{"formula": "amorphous HfO2 surface with an F coverage of 6.7 nm⁻²", "case": "reaction Hf* + 4 F* + 4 CH3OH(g) → Hf vacancy + Hf(OCH3)4(g) + 4 HF(g) at a top Hf atom (originally bonded to 5 F and 1 O), A = 1.19 nm² per surface cell", "xc": "HSE06-D3(BJ)//r2SCAN+rVV10", "remark": "r2SCAN+rVV10 missed its lab check on which materials etch; one patch of a glass that a learned potential made; the surface is metastable, as it has a lower form", "overall reaction energy per atom removed [eV]": 5.68}
{"formula": "α-AlF3(01-12) at its fivefold site", "case": "reaction Al* + 3 F* + 2 Sn(acac)2(g) → Al vacancy + AlF(acac)2(g) + 2 SnF(acac)(g) at a top Al atom (originally bonded to 5 F), 1.92 nm² cell", "xc": "rev-vdW-DF2//r2SCAN+rVV10", "remark": "r2SCAN+rVV10 missed its lab check on which materials etch", "overall reaction energy per atom removed [eV]": 3.37}
{"formula": "HfF4(100) surface with one added formula unit of HfF4", "case": "reaction Hf* + 4 F* + 2 HBr(g) → HfF2Br2(g) + 2 HF(g) at the added Hf atom (originally bonded to 6 F), A = 1.52 nm² per surface cell", "xc": "r2SCAN+rVV10", "remark": "this method missed its lab check on which materials etch", "overall reaction energy per atom removed [eV]": 2.48}
{"formula": "amorphous Al2O3 surface with an F coverage of 7.2 nm⁻²", "case": "reaction Al* + 3 F* + HCl(g) → Al vacancy + AlF2Cl(g) + HF(g) at a top Al atom (originally bonded to 2 O and 2 F), A = 1.11 nm² per surface cell", "xc": "ωB97M-V//r2SCAN+rVV10", "remark": "r2SCAN+rVV10 missed its lab check on which materials etch; one patch of a glass that a learned potential made; the surface is metastable, as it has a lower form", "overall reaction energy per atom removed [eV]": 3.37}
{"formula": "fluorinated β-Ga2O3 (010) surface with an F coverage of 11.6 nm⁻²", "case": "reaction Ga* + 3 F* + Si(CH3)3(OCH3)(g) → Ga vacancy + GaF2(OCH3)(g) + SiF(CH3)3(g) at a top Ga atom (originally bonded to 3 F and 2 O), A = 1.37 nm² per surface cell", "xc": "ωB97M-V//r2SCAN+rVV10", "remark": "r2SCAN+rVV10 missed its lab check on which materials etch; the surface is metastable, as it has a lower form", "overall reaction energy per atom removed [eV]": 4.59}
{"formula": "YF3(010)", "case": "reaction Y* + 3 F* + 2 H2(g) → Y vacancy + YH2F(g) + 2 HF(g) at a top Y atom (originally bonded to 8 F), 1.66 nm² cell", "xc": "rev-vdW-DF2//r2SCAN+rVV10", "remark": "r2SCAN+rVV10 missed its lab check on which materials etch", "overall reaction energy per atom removed [eV]": 10.43}
{"formula": "MnCl2 (10-14)", "case": "reaction Mn* + 2 Cl* + PMe3(g) → Mn vacancy + MnCl2(PMe3)(g) at a top Mn atom (originally bonded to 5 Cl), A = 1.58 nm² per surface cell", "xc": "RPBE//r2SCAN+rVV10", "remark": "not checked against measurements", "overall reaction energy per atom removed [eV]": 0.25}
{"formula": "LaCl3 bulk", "sg": "P63/m", "case": "etch reaction LaCl3(s) + 2 NH3(g) → LaCl3(NH3)2(g)", "xc": "HSE06-D3(BJ)//r2SCAN+rVV10", "remark": "only r2SCAN+rVV10 has a lab check's verdict", "overall reaction energy per atom removed [eV]": 1.35}
{"formula": "LiF (100)", "case": "reaction Li* + F* + HCl(g) → Li vacancy + LiCl(g) + HF(g) at a top Li atom (originally bonded to 5 F), A = 1.18 nm² per surface cell", "xc": "ωB97M-V//r2SCAN+rVV10", "remark": "r2SCAN+rVV10 missed its lab check on which materials etch", "overall reaction energy per atom removed [eV]": 3.69}
{"formula": "fivefold-coordinated site on ScF3(100)", "case": "reaction Sc* + 3 F* + 2 HCl(g) → Sc vacancy + ScFCl2(g) + 2 HF(g) at a top Sc atom (originally bonded to 5 F), A = 1.62 nm² per surface cell", "xc": "r2SCAN+rVV10", "remark": "this method missed its lab check on which materials etch; the vacancy's form may be peculiar to r2SCAN+rVV10", "overall reaction energy per atom removed [eV]": 5.65}
{"formula": "ZnF2(110)", "case": "reaction Zn* + 2 F* + 2 HBr(g) → Zn vacancy + ZnBr2(g) + 2 HF(g) at a top Zn atom (originally bonded to 5 F), 1.65 nm² cell", "xc": "HSE06-D3(BJ)//r2SCAN+rVV10", "remark": "r2SCAN+rVV10 missed its lab check on which materials etch", "overall reaction energy per atom removed [eV]": 1.76}
{"formula": "bare hexagonal La2O3(0001)", "case": "reaction La* + 3 HCl(g) + 2 PMe3(g) → La vacancy holding 3 H + LaCl3(PMe3)2(g) at a top La atom (originally bonded to 6 O), 1.20 nm² cell", "xc": "rev-vdW-DF2//r2SCAN+rVV10", "remark": "not checked against measurements; the last uptake includes an O atom's return to its site", "overall reaction energy per atom removed [eV]": -2.93}
{"formula": "(100) surface of β-ZrF4", "case": "reaction Zr* + 4 F* + 2 HBr(g) → Zr vacancy + ZrF2Br2(g) + 2 HF(g) at a top Zr atom (originally bonded to 6 F), A = 1.54 nm² per surface cell", "xc": "r2SCAN+rVV10", "remark": "this method missed its lab check on which materials etch", "overall reaction energy per atom removed [eV]": 3.81}
{"formula": "CoCl2(10-14)", "case": "reaction Co* + 2 Cl* + HBr(g) → Co vacancy + CoClBr(g) + HCl(g) at a top Co atom (originally bonded to 5 Cl), 1.49 nm² cell", "xc": "r2SCAN+rVV10", "remark": "this method missed its lab check on which materials etch", "overall reaction energy per atom removed [eV]": 2.72}
{"formula": "surface-fluorinated bixbyite In2O3(111) (F coverage: 3.4 atoms/nm²)", "case": "reaction In* + 3 F* + 3 Zn(C2H5)2(g) → In vacancy + In(C2H5)3(g) + 3 ZnF(C2H5)(g) at a top In atom (originally bonded to 3 O and 3 F), A = 1.78 nm² per surface cell", "xc": "RPBE//r2SCAN+rVV10", "remark": "r2SCAN+rVV10 missed its lab check on which materials etch", "overall reaction energy per atom removed [eV]": 2.98}
{"formula": "amorphous ZrF4", "case": "reaction Zr* + 4 F* + 2 Sn(acac)2(g) → Zr vacancy + ZrF2(acac)2(g) + 2 SnF(acac)(g) at a top Zr atom (originally bonded to 6 F), A = 1.39 nm² per surface cell", "xc": "RPBE//r2SCAN+rVV10", "remark": "r2SCAN+rVV10 missed its lab check on which materials etch; one site of one small amorphous model", "overall reaction energy per atom removed [eV]": 0.51}